First-principles data

- TiNbVO6 (space group P21): derived from displacements and Berry phases for the dielectric response (r2SCAN) mean wavenumber of the polar vibrational modes 115 cm⁻¹